{"formula": "amorphous Ga-Zn oxide (Ga:Zn = 2:1)", "case": "Ga atom (neighbours O at 1.83, 1.87, 1.89 and 1.96 Å; nearest metal Zn at 2.76 Å; 1.63 Å from the defect) at an O vacancy (charge +1; the missing O was bonded to 3 Ga; nearest metals Ga at 1.6 Å, Ga at 1.8 Å, Ga at 1.9 Å, Ga at 3.3 Å and Zn at 3.5 Å)", "xc": "HSE06 on r2SCAN geometries", "remark": "a learned potential made the glass; it may ionize in a larger cell; this form is never the stable one in HSE06", "net s spin on the atom (in its PAW sphere) [electrons]": 0.025, "net p spin on the atom (in its PAW sphere) [electrons]": 0.026, "net d spin on the atom (in its PAW sphere) [electrons]": 0.010}
{"formula": "O vacancy with 2 neighboring O replaced by 2 N, near the a-HfO2/a-InGaZn4O7 interface", "case": "depth in a-InGaZn4O7 = 0.6 Å, relative to interface 1", "xc": "HSE", "remark": "one site in one model; this method missed its lab check", "isotropic N-14 hyperfine coupling of the atom with the most spin (charge state +3) [MHz]": 29.2}